Computed values

With EV93, we obtain for LaInO3 (P6_3/mmc) (at a pressure of 16 GPa) a calculated band-gap energy of 3.07 eV.